Simulation summary

| formula | system | method | remark | shortest Si–Ni bond [angstrom] | longest Si–Ni bond [angstrom] | silicon–silicon bond length [angstrom] | silicon–carbon bond distance to the adsorbate [angstrom] |
|---|---|---|---|---|---|---|---|
| NiSi(010) (clean surface, Pnma indexing, b = shortest axis) | surface Si atom (bonded to 4 Ni and Si, and to C of the adsorbate; 0.1 Å above the adsorbate-free surface's top heavy atom) beside reacted CF3COOH (split into OH (on Si) and C2F3O (on Ni and Si)), 0.89 nm⁻² coverage | r2SCAN+rVV10 | the thin slab distorts; the surface is metastable, as it has a lower form; other products may be lower | 2.24 | 2.53 | 2.56 | 1.86 |